In3GaAs2P2 in Pmm2 by r2SCAN => density ρ 5.078 g/cm^3, mean nearest-neighbour (NN) spacing 2.497 Å, lattice parameter a 4.165 Å, b 8.323 Å, c 5.904 Å, avg. NN distance at the P site (4 neighbors) 2.525 Å